r²SCAN predicts that Pd2BiTe (P-6m2) has an incompressibility of 102 GPa. MACE-MPA-0 (machine-learned potential) gives orthorhombic V2TaGe6 (C222, #21) an incompressibility of 170 GPa. HSE gives orthorhombic BaAgNaSe2 (Cmme, #67) (in the BaAgCuSe2 lattice) an incompressibility of 54 GPa. AM05+U predicts that cubic RbKZnS (F-43m, #216) has an incompressibility of 17 GPa. PET-OMAD-S (machine-learned potential) gives monoclinic Pb3Sn2ZnS6 (C2/m, #12) an incompressibility of 48 GPa. PET-OMat-S (machine-learned potential) gives Ta6W5Ru (Immm) an incompressibility of 243 GPa. MACE-MPA-0 (machine-learned potential) gives Ag5Si (P-62m) an incompressibility of 82 GPa. r²SCAN gives hexagonal NbTaAl (P6_3/mmc, #194) an incompressibility of 176 GPa. PET-OMat-S (machine-learned potential) predicts that Nb3Zr3VBi2 (P-62m) has an incompressibility of 106 GPa. MACE-MPA-0 (machine-learned potential) predicts that rhombohedral Ti7Rh6 (R-3m, #166) has an incompressibility of 171 GPa. PET-MAD-S 1.6 (machine-learned potential) predicts that monoclinic Rb3TaCO8 (Cm, #8) has an incompressibility of 28 GPa. PET-OMat-S (machine-learned potential) predicts that ZrTa5Si4 (P4/m) has an incompressibility of 192 GPa. r²SCAN gives rhombohedral Zr5Si2C3 (R-3m, #166) an incompressibility of 168 GPa. rev-vdW-DF2 predicts that trigonal In3Se2S (P3m1, #156) has an incompressibility of 27 GPa. PET-OMat-S (machine-learned potential) gives trigonal MoVGaC (P-3m1, #164) an incompressibility of 167 GPa. GGA-PBEsol gives tetragonal Zr2CoZn (P4/mmm, #123) (remark: not the ground state; doubtful) an incompressibility of 138 GPa.